| formula | system | theory | remark | result |
|---|---|---|---|---|
| Y,Gd-codoped m-Hf$_{0.5}$Zr$_{0.5}$O$_2$ (P21/c), 6.25% Y and 6.25% Gd per cation site, compensating V_O on 3.12% of O sites | fully relaxed Hf$_{14}$Zr$_{14}$Y$_2$Gd$_2$O$_{62}$ supercell, one special quasi-random structure | HSE06 on r2SCAN+rVV10 geometries | not checked against measurements; 4f levels left out | calculated bandgap energy (counting any defect levels) 5.18 eV |
| cubic zinc-blende GaN with Si substituted on 18.8% of the cation sites and 6.25% of the cation sites left vacant for charge compensation | fully relaxed Ga$_{36}$Si$_9$N$_{48}$ supercell, one special quasi-random structure | HSE06 on r2SCAN+rVV10 geometries | this method missed its lab check | calculated bandgap energy (counting any defect levels) 2.49 eV |
| orthorhombic Pca2_1 HfO$_2$:Y (6.25% of cation sites) with compensating vacancies on 1.56% and additional uncompensated vacancies on 3.12% of the O sites | zero stress, single Hf$_{30}$Y$_2$O$_{61}$ SQS, homogeneous polarization switching via Pbcm, O ions crossing the cation planes | HSE06 on r2SCAN+rVV10 geometries | an electronic state is unsure | calculated bandgap energy (at the transition state) 1.34 eV |
| Be-alloyed rock-salt MgO containing 1 Be in place of Mg per 16 formula units | (111) thin film commensurately strained to NbN, film space group Cm | DD-PBE0 on r2SCAN+rVV10 geometries | not checked against measurements | calculated bandgap energy 6.62 eV |
| layer-ordered wurtzite AlN with Sc on 50% of cation sites, filling one basal plane after the next adjacent one | zero stress, Al$_{24}$Sc$_{24}$N$_{48}$ supercell, homogeneous polarization switching via the layered hexagonal phase | HSE06 on r2SCAN+rVV10 geometries | - | calculated bandgap energy (at the transition state) 4.00 eV |
| polar orthorhombic (Pca21) Hf0.5Zr0.5O2 with Ce on 6.25% of the cation sites | stress-free, one quasi-random Hf15Zr15Ce2O64 cell | DFT-HSE06 | not checked against measurements | calculated bandgap energy (counting any defect levels) 4.11 eV |
| anti-aligned ZrSe$_2$-on-GaSe bilayer in the AbbA CbA registry | site letters run upward, cations lowercase and anions uppercase, layers constrained to equal in-plane lattice constants | HSE06 on r2SCAN+rVV10 geometries | not checked against measurements | calculated bandgap energy 1.11 eV |
| ZrO$_2$ (polar orthorhombic Pca2₁) doped with Yb on 6.25% of the cation sublattice and charge-balanced by vacancies on 1.56% of O sites | fully relaxed Zr$_{30}$Yb$_2$O$_{63}$ supercell, one special quasi-random structure | DFT-HSE06 | not checked against measurements; 4f levels left out | calculated bandgap energy (counting any defect levels) 4.92 eV |
| bulk wurtzite Al0.67Sc0.33N | ordered alloy with zigzag chains of the rarer cation, at +1% biaxial strain in its (0001) plane | HSE06 on r2SCAN+rVV10 geometries | not checked against measurements | calculated bandgap energy 3.88 eV |
| P21/c monoclinic phase of HfO$_2$ with Ti dopants occupying 9.38% of cation sites | fully relaxed Hf$_{29}$Ti$_3$O$_{64}$ supercell, one special quasi-random structure | r2SCAN+rVV10 | not checked against measurements | calculated bandgap energy (counting any defect levels) 3.33 eV |
| nonpolar orthorhombic Pbcn HfO$_2$ co-doped with 12.5 cat.% Al and 6.25 cat.% Ce and charge-compensated by vacancies on 3.12% of the oxygen sites | fully relaxed Hf$_{26}$Al$_4$Ce$_2$O$_{62}$ supercell, one special quasi-random structure | HSE06 on r2SCAN+rVV10 geometries | not checked against measurements | calculated bandgap energy (counting any defect levels) 3.61 eV |
| (Ca, Hf)-codoped GaN in the rocksalt structure (16.7% and 16.7% of cation sites, respectively) | fully relaxed Ga$_{32}$Ca$_8$Hf$_8$N$_{48}$ supercell, one special quasi-random structure | HSE06 on r2SCAN+rVV10 geometries | this method missed its lab check | calculated bandgap energy (counting any defect levels) 2.66 eV |
| polar Pca2₁ orthorhombic ZrO$_2$ | (111) epitaxial film, in-plane biaxial strain -1% | DFT-PBEsol | not checked against measurements | calculated bandgap energy 3.88 eV |
| zinc blende AlN doped with 20.8% B on the cation sites | fully relaxed Al$_{38}$B$_{10}$N$_{48}$ supercell, one special quasi-random structure | HSE06 on r2SCAN+rVV10 geometries | this method missed its lab check | calculated bandgap energy (counting any defect levels) 4.06 eV |
| ZrO$_2$ in the polar orthorhombic Pca2_1 structure doped with Sn at 3.12% of cation sites and containing uncompensated O vacancies at 1.56% of O sites | zero stress, single Zr$_{31}$SnO$_{63}$ SQS cell, homogeneous polarization switching with polar and spacer layers interchanged | HSE06 on r2SCAN+rVV10 geometries | - | calculated bandgap energy (at the transition state) 3.70 eV |
| SrCeO$_3$ defect pyrochlore | stress-free, space group Cm | HSE06 on r2SCAN+rVV10 geometries | not checked against measurements; the defect-pyrochlore cell is probably only metastable; the defect-pyrochlore cell is partly reconstructed; the defect-pyrochlore cell's phonons weren't tested | calculated bandgap energy 3.40 eV |